Computed values

Sn2O [C2]; r2SCAN+rVV10; calculated band gap 0.00 eV
Lu2MgTaO5N [P21]; r2SCANh; calculated band gap 4.58 eV
AuSb2Xe2F12 [P-1]; HSE06; calculated band gap 2.13 eV
TlFeO(CO3) [P-1]; r2SCAN+U; calculated band gap 1.33 eV
Hg2Te [R3m]; r2SCAN+rVV10; calculated band gap 0.00 eV
Sc3In3N2O2F20 [P-1]; HSE06; calculated band gap 4.65 eV
Sc2Ag3Sb3 [Amm2]; r2SCAN+rVV10; calculated band gap 0.00 eV
VOsSi [Pnma]; r²SCAN; calculated band gap 0.00 eV
Cs4SiBr3 [P-42m]; HSE06; calculated band gap 1.51 eV
Ni3HfO5 [Pmn21]; r2SCAN+U; calculated band gap 2.38 eV
CaTi4O9 [P4/n]; HSE06; calculated band gap 4.36 eV
LiVWO6 [Cm]; DD-r2SCANH with spin-orbit coupling; calculated band gap 5.31 eV